Computed values

regular Si-O bond near the interface of HfO2/SiO2 on Si(110), 1.0 Å into the amorphous SiO2 from interface 1, the upper (110) face of Si against SiO2, total charge 0, reaction: among the atoms of Si-O + H2, a step that breaks H-H and forms O-H and Si-H by r2SCAN+rVV10 (remark: one path at one site in one model; may include a change elsewhere in the stack; the reactants have a lower arrangement; not checked against measurements) => energy of the initial state with respect to the neutral site plus free H2 0.77 eV
normal Hf-O bond near the amorphous HfO2/amorphous SiO2 interface (model 2), 0.9 Å into the amorphous HfO2 from interface 1, total charge 0, reaction: among the atoms of Hf-O + H2, a step that breaks Hf-O and H-H and forms Hf-O, Hf-H, Hf-O and O-H by HISS (remark: one path at one site in one model; may include a change elsewhere in the stack; not checked against measurements) => energy of the initial state with respect to the neutral site plus free H2 1.22 eV